First-principles data

With r²SCAN, we obtain for YHf₃N₃ [Pnnm] a density of 11.31 g/cm³, an energy above competing phases of 35 meV/atom, a cohesive energy of 7.05 eV/atom and a states at Fermi level of 0.33 per eV per atom.
Calculations on MnPtCu [Pmmm] with r²SCAN yield a density of 12.70 g/cm³, a cohesive energy of 4.74 eV/atom and a states at Fermi level of 0.151 per eV per atom.
Calculations on PtOF2 [C2/m] with r²SCAN+rVV10 yield a density of 8.40 g/cm³, an energy above competing phases of 38 meV/atom and a cohesive energy of 3.81 eV/atom.
Calculations on orthorhombic bismuth(III) selenide with r²SCAN+rVV10 yield a density of 7.65 g/cm³ and a cohesive energy of 3.07 eV/atom. As measured, Bi2Se3 (R-3m) has a density of 7.51 g/cm³ (298 K) and a cohesive energy of 2.62 eV per atom (heats of formation).
Calculations on Sn2WO7 [P1] with r²SCAN+rVV10 yield a density of 7.41 g/cm³, an energy above competing phases of 28 meV/atom and a cohesive energy of 5.60 eV/atom.
Calculations on FeSiP₃O₁₁ [R-3c] with r²SCAN+U yield a density of 2.99 g/cm³ and an energy above competing phases of -8 meV/atom.
With r²SCAN+rVV10, we obtain for BiSnCl₅ [P-1] a density of 4.65 g/cm³, an energy above competing phases of 3 meV/atom and a cohesive energy of 3.02 eV/atom.
Calculations on NiMnTi₂N₄ [Pmm2] with r²SCAN yield a density of 5.13 g/cm³, an energy above competing phases of 117 meV/atom, a cohesive energy of 5.58 eV/atom and a states at Fermi level of 0.30 per eV per atom.
With r²SCAN+rVV10, we obtain for LaPtPO [C2/m] a density of 9.07 g/cm³, an energy above competing phases of 48 meV/atom, a cohesive energy of 6.33 eV/atom and a states at Fermi level of 0.30 per eV per atom.
Calculations on InAlNbSe₅ [Pc] with r²SCAN+rVV10 yield a density of 5.05 g/cm³, an energy above competing phases of 38 meV/atom and a cohesive energy of 4.20 eV/atom.
With r²SCAN, we obtain for GaRuNbO6 [P-1] a density of 6.27 g/cm³, an energy above competing phases of 14 meV/atom, a cohesive energy of 5.72 eV/atom and a states at Fermi level of 0.17 per eV per atom.
Calculations on In₅Se [P321] (spin-unpolarized) with r²SCAN+rVV10 yield a density of 6.63 g/cm³, a cohesive energy of 2.83 eV/atom and a states at Fermi level of 0.331 per eV per atom.
With r²SCAN+rVV10, we obtain for AuTaSbS₅ [P-1] a density of 5.65 g/cm³, an energy above competing phases of 66 meV/atom and a cohesive energy of 4.32 eV/atom.
With r²SCAN, we obtain for FeSn2 [I4/mcm] a density of 8.45 g/cm³, a cohesive energy of 3.60 eV/atom and a states at Fermi level of 0.184 per eV per atom.
Calculations on CuCo₂Se₃ [R3m] with r²SCAN+rVV10 yield a density of 6.87 g/cm³, an energy above competing phases of 130 meV/atom and a cohesive energy of 3.90 eV/atom.
Calculations on MoGe3P5 [P21/m] (no spin) with r²SCAN+rVV10 yield a density of 4.34 g/cm³, a cohesive energy of 4.10 eV/atom and a states at Fermi level of 0.04 per eV per atom.
With r²SCAN+U, we obtain for Cu₂Ni₃O₅ [C2/m] a density of 6.72 g/cm³ and an energy above competing phases of 19 meV/atom.
Calculations on AgCuFeCrO4 [Pmm2] with r²SCAN+U yield a density of 6.11 g/cm³.
With r²SCAN+U, we obtain for Mn₃WO₆ [Pa-3] a density of 5.67 g/cm³ and an energy above competing phases of 42 meV/atom.
Calculations on nickel(II) oxide (NiO) [P6₃/mmc] with r²SCAN yield a density of 6.82 g/cm³, an energy above competing phases of 68 meV/atom and a cohesive energy of 4.85 eV/atom. As measured, NiO (NaCl type, Fm-3m) has a density of 6.8 g/cm³ (pycnometry). As measured, NiO (cubic, Fm-3m) has a cohesive energy of 4.7237 eV per atom (0 K).
Calculations on GaNbO₃ [Fd-3m] with r²SCAN yield a density of 4.86 g/cm³, an energy above competing phases of 218 meV/atom and a cohesive energy of 5.72 eV/atom.
Calculations on ordered Ge₀.₂₅Si₀.₇₅O₂ [P3₂21] with r²SCAN yield a density of 3.07 g/cm³, an energy above competing phases of 22 meV/atom and a cohesive energy of 6.08 eV/atom.
Calculations on CrSnF₇ [C222₁] with r²SCAN+U+rVV10 yield a density of 4.66 g/cm³ and an energy above competing phases of 23 meV/atom.
Calculations on Nb₃SbS₆ [P-1] with r²SCAN+rVV10 yield a density of 4.72 g/cm³, an energy above competing phases of 8 meV/atom, a cohesive energy of 5.28 eV/atom and a states at Fermi level of 0.31 per eV per atom.
With r²SCAN, we obtain for Ba₃N₁₀ [C2/m] a density of 3.97 g/cm³, a cohesive energy of 4.61 eV/atom and a states at Fermi level of 0.412 per eV per atom.
Calculations on VWN₃ [R-3] with r²SCAN+rVV10 yield a density of 9.12 g/cm³, an energy above competing phases of 190 meV/atom, a cohesive energy of 6.24 eV/atom and a states at Fermi level of 0.33 per eV per atom.
Calculations on CoGa₂VTe₆ [P3m1] with HSE06+D3 yield a density of 6.24 g/cm³.
Calculations on HgBeSe₂ [P3₁21] with r²SCAN+rVV10 yield a density of 7.09 g/cm³, an energy above competing phases of 132 meV/atom and a cohesive energy of 2.97 eV/atom.
With r²SCAN, we obtain for K₂CoO₃ [Cmme] a density of 2.83 g/cm³, an energy above competing phases of 35 meV/atom and a cohesive energy of 3.96 eV/atom.
Calculations on RuSbTe₄ [Pca2₁] with r²SCAN+rVV10 yield a density of 7.38 g/cm³, an energy above competing phases of 73 meV/atom, a cohesive energy of 3.44 eV/atom and a states at Fermi level of 0.25 per eV per atom.
With r²SCAN, we obtain for TiNi₉Si₂ [P4/mmm] a density of 8.16 g/cm³, an energy above competing phases of 6 meV/atom, a cohesive energy of 5.10 eV/atom and a states at Fermi level of 0.40 per eV per atom.
Calculations on BaSrBi₂OSe₄ [P2₁/m] with r²SCAN yield a density of 5.94 g/cm³ and a cohesive energy of 3.87 eV/atom.